DFT results

1. La2Ni4BiSb3 in P-4m2: DFT-r2SCAN average QTAIM charge of La 1.53 e, average QTAIM charge of Ni -0.40 e, average QTAIM charge of Bi -0.12 e, average QTAIM charge of Sb -0.45 e